| Crystal | Symmetry | Case | Theory | Result |
|---|---|---|---|---|
| cubic Nb<sub>2</sub>VW | Fm-3m, cubic | (110) surface, 4.5 Å thick film | HSE12s+SOC | mean density of states in a window of roughly ±0.2 eV centred on E<sub>F</sub> 1.248 states/eV per atom |
| Ag3Cu2 | R-3m | Fe substituting for Cu (next to 3 Ag and 9 Cu), 1 in 16 | r2SCAN | substitution energy E<sub>sub</sub> 0.7 eV |
| orthorhombic Cs<sub>2</sub>AgCuO<sub>4</sub> | Amm2, orthorhombic | point defect V<sub>Cs</sub><sup>×</sup> (6-fold site), cell size N<sub>atoms</sub> = 32 | MS-PBEl | cell spin magnetic moment 1.001 μ_B; maximum local spin moment 0.079 μ_B |
| tetragonal La<sub>2</sub>Ir<sub>4</sub>NiGe<sub>3</sub> | P-4m2, tetragonal | point defect Au<sub>Ir</sub> (site 1 of 3), substitution level 1/12 | r2SCAN | mean density of states in a window of roughly ±0.4 eV centred on E<sub>F</sub> 0.654 states/eV per atom |
| monoclinic NbMo<sub>3</sub>S<sub>3</sub>Se<sub>5</sub> | Cm, monoclinic | - | r²SCAN+rVV10 | mean density of states in a window of roughly ±0.4 eV centred on E<sub>F</sub> 0.316 states/eV per atom |
| orthorhombic In<sub>2</sub>NAs | Pmc2<sub>1</sub>, orthorhombic | - | PBEsol | mean density of states in a window of roughly ±0.2 eV centred on E<sub>F</sub> 0.072 states/eV per atom |
| monoclinic HfTi<sub>3</sub>N<sub>4</sub>Se<sub>2</sub> | Cm, monoclinic | - | PET-OMat-S (machine-learned potential) | transverse acoustic velocity v<sub>T</sub> in polycrystalline form 3.433 km/s; Debye temperature derived from elastic moduli 476.2 K |
| Ca2PtPd3Ga4 | P-4m2 | neutral Ga-on-Pd antisite (4-fold site), 30-atom cell | PBEsol+DMFT | largest long-lived d-shell local moment in the paramagnetic state 0.014 μ_B; largest instantaneous d-shell moment m<sub>inst</sub> 0.704 μ_B |
| Ca2Mn2O2SSe | P1 | - | BEEF-vdW | maximum local spin moment 4.174 μ_B |
| tetragonal Nb<sub>2</sub>Ir<sub>2</sub>In | P4/mbm, tetragonal | - | PET-OMat-S (machine-learned potential) | ΔE<sub>f</sub> -0.4 eV/atom |
| Ba3Hf3As2P4 | P-1 | - | PET-OMat-S (machine-learned potential) | Voigt–Reuss–Hill shear modulus 41.91 GPa; Young's modulus (Voigt–Reuss–Hill average) 104.6 GPa; maximum zone-centre vibrational frequency of the computational cell 298.2 cm⁻¹; mixing energy relative to BaHfAs<sub>2</sub> and BaHfP<sub>2</sub> in the R-3m structure 1.909 meV/atom; isotropic Poisson ratio (VRH) 0.248; isotropic aggregate V<sub>P</sub> 4.343 km/s |
| monoclinic Mg<sub>3</sub>HfTi<sub>2</sub>N<sub>6</sub> | C2/m, monoclinic | (010) surface, 4.6 Å thick film | HSEsol | theoretical VBM–CBM gap 1.1 eV |